Computed values

crystal	symmetry	system	functional	remark	result
hcp Ni	P63/mmc	(0001) surface, 12.3 Å film	DFT-PBEsol	-	electronic density of states near the Fermi level (within about 0.2 eV) 2.072 states/eV per atom; spin polarization near E$_F$ -83.11 %; largest local magnetic moment (spin contribution) 0.712 μ_B
Cu	Fm-3m	(111) surface, 6.3 Å film	rSCAN	doubtful	electronic density of states near the Fermi level (within about 0.2 eV) 0.337 states/eV per atom
δ′-NbN	-	-	DFT-PBE	-	electronic density of states near the Fermi level (within about 0.2 eV) 0.206 states/eV per atom; avg. Fermi velocity v$_F$ 4.485 10⁵ m/s
PdSe(11$\bar{2}$0) slab	P6$_3$/mmc, No. 194	film thickness 3.9 Å	DFT-PBE	-	electronic density of states near the Fermi level (within about 0.2 eV) 1.008 states/eV per atom
SnZrS$_2$Se$_2$	P2/m, No. 10	isolated sheet, number of layers: 2	DFT (LDA)	doubtful	electronic density of states near the Fermi level (within about 0.2 eV) 0.178 states/eV per atom
ZrGa2-type Al$_2$Ti(100) slab	-	film thickness 7.8 Å	r2SCAN+D3(BJ)-ATM	-	electronic density of states near the Fermi level (within about 0.2 eV) 0.659 states/eV per atom
CoNi2Si6	P-3m1	(11-20) surface, 5.6 Å film	DFT-PBEsol	doubtful	electronic density of states near the Fermi level (within about 0.2 eV) 0.473 states/eV per atom
ordered Zr$_{0.5}$Ti$_{0.5}$Si$_{0.5}$Ge$_{0.5}$(010) slab	P2$_1$/m, No. 11	film thickness 5.6 Å	DFT-PBEsol	doubtful	electronic density of states near the Fermi level (within about 0.2 eV) 0.418 states/eV per atom
CoRh(11$\bar{2}$0) slab	P$\bar{6}$m2, No. 187	film thickness 5.3 Å	RPBE	-	electronic density of states near the Fermi level (within about 0.2 eV) 1.289 states/eV per atom; spin polarization near E$_F$ -57.50 %; largest local magnetic moment (spin contribution) 2.090 μ_B
zinc-blende GdO(110) slab	-	film thickness 5.7 Å	DFT (r2SCAN)	not the ground state; doubtful	electronic density of states near the Fermi level (within about 0.2 eV) 0.392 states/eV per atom; spin polarization near E$_F$ 93.98 %
Cu$_2$NiPt	Cm, No. 8	-	DFT-PBEsol	-	electronic density of states near the Fermi level (within about 0.2 eV) 0.909 states/eV per atom; avg. Fermi velocity v$_F$ 2.692 10⁵ m/s; largest local magnetic moment (spin contribution) 0.170 μ_B
Ti2HfCN2	I4/mmm	(110) surface, 6.6 Å film	DFT-PBEsol	-	electronic density of states near the Fermi level (within about 0.2 eV) 0.279 states/eV per atom